DFT results

GaN (gallium nitride), complex formed by a Si-for-Ga substitution and interstitial N, charge +1, Cs symmetry, local vibrational mode: the 11th highest of 11, in a phonon gap | r2SCAN | share of the mode's kinetic energy (on the defect's Si) 0.20 | share of the mode's kinetic energy (on a nearby Ga, the highest in share of 3 such) 0.13 | share of the mode's kinetic energy (on an N 1.35 Å from the defect's N) 0.13 | share of the mode's kinetic energy (on a nearby Ga, the 2nd highest in share of 3 such) 0.12 | share of the mode's kinetic energy (on the defect's N) 0.10 | share of the mode's kinetic energy (on a nearby Ga, the 3rd highest in share of 3 such) 0.07
Ir at the Cu/β-Si3N4 coincidence phase boundary, (111) plane of Cu against (0001) plane of β-Si3N4, areal solute density 1/0.50 nm⁻², commensurate 9:1 surface cells, θ = 0°, ε(Si3N4) = -0.3%, -0.3% | r2SCAN (remark: this method missed its lab check; an idealized interface, with no sites tried inside the Si3N4; the conductor would break within itself first; the fracture surfaces are metastable; includes a transfer of charge that parted faces wouldn't have) | Rice-Wang change in the work of separation per solute atom (negative if embrittling) (solute on the Si3N4 fracture surface) 1.51 eV | change in the work of separation per area (solute on the Si3N4 fracture surface) 0.49 J/m²